Calculated properties

scalar-relativistic r2SCAN run on Ni + Cs system (two neutral atoms in free space), positive sign corresponds to δ+ on Cs, lowest electronic state obtained finished: dipole moment (1.3 Å apart) = 4.04 D, dipole moment (1.4 Å apart) = 4.38 D, dipole moment (1.5 Å apart) = 4.66 D, dipole moment (1.6 Å apart) = 4.91 D, dipole moment (1.8 Å apart) = 5.34 D, dipole moment (2 Å apart) = 5.70 D
PBE0-D3(BJ) run on gas-phase reaction InH2(NH2) → InH(NH2) + H finished: In-H distance to the leaving ligand in the reactant = 1.713 Å, total Wiberg-Mayer bond order to the leaving ligand = 0.93, relaxed force constant of the bond that breaks = 196 N/m, Bader charge on the leaving ligand in the reactant = -0.35 e, electronic dissociation energy to unrelaxed fragments = 306 kJ/mol
HSE06 on r2SCAN geometries run on amorphous InGaZnO4 of low density (5.24 g/cm³), O atom (bonded to 2 In and 1 Zn; 2.67 Å from the defect) at an O vacancy (charge 0; the missing O was bonded to 3 In and 1 Zn; nearest metals In at 1.5 Å, In at 2.0 Å, Zn at 2.8 Å, In at 2.8 Å and In at 3.3 Å) (remark: such values missed their lab check; a learned potential made the glass) finished: quadrupole coupling C_Q of ¹⁷O = 5.47 MHz
optB88-vdW//rev-vdW-DF2 run on Mo(C2H4)Cl4/Mo(110) (remark: the same calculation in rev-vdW-DF2 missed its lab check; some starts fell apart, so it may be short-lived) finished: formation energy (against Mo(s), CH4(g), HCl(g) and H2(g)) = -4.84 eV